Computed values

Crystal	Space group	Functional	Remark	Total magnetic moment per atom [Bohr magnetons per atom]
Y-Sc-Al compound YScAl	Cmcm	r2SCAN meta-GGA	-	0.0
PtRhTe3 (platinum rhodium telluride)	R-3m	r²SCAN+D4	-	0.0
CdGa4As4S	Cm	r²SCANh	-	0.0
PbHfO3 (lead hafnium oxide)	R-3	HSE06+D3	-	0.0
Fe8Al2Si (iron aluminum silicide)	R-3m	r2SCAN meta-GGA	-	1.7
Ti2V(PO4)3	R-3c	r²SCAN+U	the magnetic order is undecided	0.1
Al2BiSb	P-4m2	r²SCAN+rVV10	-	0.0
InGeTe3	R-3	r2SCAN meta-GGA	-	0.0
BiAlTeO6	P312	r²SCAN+rVV10	-	0.0
Ba2P2Se6	P2_1/c	r2SCAN meta-GGA	-	0.0
Ca2Nb2O7	P-1	r2SCAN meta-GGA	-	0.0
Tm-Cd-In compound Tm2CdIn5	Pbam	r2SCAN meta-GGA	4f moments left out	0.0
Sb2Te3	R-3m	HSE06+D3	-	0.0
Mg-Al compound MgAl	P4/mmm	r²SCAN+rVV10	-	0.0
BaZnPF	P4/nmm	r2SCAN meta-GGA	-	0.0
Ca-Cu-Sn compound CaCuSn	P6_3/mmc	r2SCAN meta-GGA	-	0.0
Nb2Cr2C3 (niobium chromium carbide)	C2/m	r2SCAN meta-GGA	-	0.0
Mg2Fe3Al	R-3m	r2SCAN meta-GGA	-	0.0
Mg2Mn3AlS8 (magnesium manganese aluminum sulfide)	C2/m	r2SCAN meta-GGA	the magnetic order is undecided	0.3
La-Pd-Al compound La5Pd2Al3	Cmcm	r2SCAN meta-GGA	-	0.0
YGa3N4 (yttrium gallium nitride)	Cm	r2SCAN meta-GGA	-	0.0
ε-FeO(OH)	Pmn2_1	r²SCAN+U	-	0.0
Ag2SiS3	P2_1/c	HSE06 hybrid DFT	-	0.0
Li2Cr2O7	C2/c	r2SCAN meta-GGA	-	0.0
Ga4Se3S	P6_3mc	r²SCAN+D4	-	0.0
HfPd5Ge (hafnium palladium germanide)	P4/mmm	r2SCAN meta-GGA	-	0.0
Mg2PbN (magnesium lead nitride)	P-3m1	r2SCAN meta-GGA	the magnetic order is undecided	0.1
MoTeSe	P6_3mc	r²SCAN+rVV10	-	0.0
NiCoO3	R-3	r2SCAN meta-GGA	-	0.2
Mn6Ru2H	I4/mmm	r2SCAN meta-GGA	-	1.0
Sr2CaReO6 (strontium calcium rhenium oxide)	P2_1/c	r2SCAN meta-GGA	the magnetic order is undecided	0.1
Sn5Se7 (tin selenide)	C2/m	r²SCAN+rVV10	-	0.0